First-principles data

With PBE, we obtain for HfZr2O6 (space group Immm) (at 4 GPa) (remark: doubtful) a directionally averaged hole effective mass (harmonic mean) of 0.715 m0.
With PBEsol, we obtain for YScInN3 (space group Imm2) (+1.8% shear strain between [001] and [100]) (remark: doubtful) a directionally averaged hole effective mass (harmonic mean) of 0.628 m0.
With PBE+D3(BJ), we obtain for Ga4TeSe2S (space group P3m1) a directionally averaged hole effective mass (harmonic mean) of 0.261 m0, a Voigt–Reuss–Hill shear modulus of 18.35 GPa, a Young's modulus (Voigt–Reuss–Hill average) of 45.82 GPa, an elastic stiffness constant C11 of 88.51 GPa and an elastic stiffness constant C12 of 22.01 GPa.
With PBEsol, we obtain for CdBe4SSe4 (space group Imm2) (remark: doubtful) a directionally averaged hole effective mass (harmonic mean) of 0.468 m0.
With PBE, we obtain for Cs2LiLaI6 (space group Fm-3m) (remark: doubtful) a directionally averaged hole effective mass (harmonic mean) of 1.072 m0.
With r2SCAN, we obtain for cinnabar-type mercury telluride (+1% biaxial strain in the (0001) plane) a directionally averaged hole effective mass (harmonic mean) of 0.737 m0, a strain-induced change in total energy of 0.431 meV/atom and a ⟨σ∥⟩ (tension positive) of 0.203 GPa. In the lab, unstrained HgTe (zincblende, F-43m) shows a hole mass of 0.4 m_e (300 K).
With rSCAN, we obtain for Li8HfO6 (space group R-3) a directionally averaged hole effective mass (harmonic mean) of 1.231 m0.
With PBEsol, we obtain for Sr2HfZrO6 (space group Pmm2) (at 9 GPa) (remark: doubtful) a directionally averaged hole effective mass (harmonic mean) of 1.257 m0.
Calculations on HfGeTi2O8 (space group Pmm2) (-2% biaxial strain in the (001) plane) with rVV10 yield a directionally averaged hole effective mass (harmonic mean) of 2.302 m0, a strain-induced change in total energy of 10.21 meV/atom and a ⟨σ∥⟩ (tension positive) of -7.054 GPa.
Calculations on vacancy-ordered double perovskite potassium hexabromostannate (space group Fm-3m) (at 2 GPa) with LDA (remark: doubtful) yield a directionally averaged hole effective mass (harmonic mean) of 0.781 m0.
With LAK, we obtain for Al4P3Sb (space group Cm) (+2.4% shear strain between [010] and [001]) (remark: doubtful) a directionally averaged hole effective mass (harmonic mean) of 0.312 m0.
Calculations on alpha-silicon nitride (+2.4% biaxial strain in the (10-10) plane, other dimensions held) with PBE (remark: doubtful) yield a directionally averaged hole effective mass (harmonic mean) of 1.473 m0.
With GLLB-SC, we obtain for hafnium silicate (space group F-43m) (remark: doubtful) a directionally averaged hole effective mass (harmonic mean) of 2.614 m0.
Calculations on LuAlTa2O8 (space group P2) with PBEsol yield a directionally averaged hole effective mass (harmonic mean) of 1.855 m0.
Calculations on cubic zirconia (at 6 GPa) with PBEsol yield a directionally averaged hole effective mass (harmonic mean) of 0.702 m0.
With PBE, we obtain for a sheet of VSeTe (+3% uniaxial strain along a shortest lattice vector, other dimensions held) (remark: doubtful: the gap is so narrow that the bands may be inverted) a directionally averaged hole effective mass (harmonic mean) of 0.907 m0.
With PBE+D3, we obtain for Al2SeS (space group P-6m2) a directionally averaged hole effective mass (harmonic mean) of 0.504 m0.
Calculations on ScAlN2 (space group P3m1) (at 20 GPa) with PBEsol yield a directionally averaged hole effective mass (harmonic mean) of 0.408 m0.
With r2SCAN, we obtain for InGaSTe (space group Pm) (+2.4% biaxial strain in the (001) plane) a directionally averaged hole effective mass (harmonic mean) of 1.081 m0.
With vdW-DF-cx, we obtain for Pb2ZrGeO6 (space group I4mm) (Amm2 order with 100% unlike pairs) (remark: doubtful) a directionally averaged hole effective mass (harmonic mean) of 0.500 m0.
Calculations on InPS4 (space group I-4) (+3% uniaxial strain along [100]) with GLLB-SC (remark: doubtful) yield a directionally averaged hole effective mass (harmonic mean) of 1.072 m0.
With PBE, we obtain for thallium hexachlorostannate (space group Fm-3m) (on the lattice of K2SnCl6) (remark: doubtful) a directionally averaged hole effective mass (harmonic mean) of 1.789 m0.
Calculations on CaH12O6Br2 (space group P321) with PBEsol (remark: doubtful) yield a directionally averaged hole effective mass (harmonic mean) of 1.275 m0.
With vdW-DF, we obtain for SnSi3O8 (space group P2/m) (-1.5% uniaxial strain along [001]) a directionally averaged hole effective mass (harmonic mean) of 1.380 m0.